Simulation summary

## HfO$_{2}$($\bar{1}$11) (monoclinic, clean surface), F atom (bonded to Hf of the surface; F-surface Hf 2.03 Å) of reacted NF3 (split into NO (with O from the slab, with no bond to the surface) and 3 × F (on Hf)), coverage 0.76 per nm²
r2SCAN ΔSCF on r2SCAN+rVV10 geometries results
remark: its lab check passed, but had no case like this; other products may be lower
core-level F 1s binding energy (from the vacuum level of the adsorbate-free surface, calibrated to one measured line): 689.16 eV

## a-SiO$_{2}$ with a low mass density, reaction Si-O + H2O → Si-OH + H-O of one molecule with one Si-O bond, at one 1.61 Å bond picked as typical, with the attacked Si bonded to 4 O, and the leaving O to 2 Si at an angle of 146° to the bond
transition-state theory on r2SCAN+rVV10 results
remark: not checked against measurements; the glass is a bond-switching model; no tunnelling or back reaction
log10 of the prefactor in s⁻¹ (including the zero-point term, 900 °C): 10.8

## gas-phase electron–CuH$_{2}$ collision process yielding the CuH⁺ fragment ion, a neutral H atom and 2 free electrons
CCSD(T)//ωB97X-D3(BJ) results
remark: not checked against measurements
thermochemical threshold energy at 0 K: 10.69 eV

## amorphous In-Ga-Zn oxide (In:Ga:Zn = 1:3:6), O atom (bonded to 1 In, 1 Ga and 2 Zn at 1.88 to 2.25 Å), defect-free, quenched sample 2
LAK on r2SCAN geometries results
remark: such values missed their lab check; a learned potential made the glass
quadrupole coupling C_Q of ¹⁷O: -2.11 MHz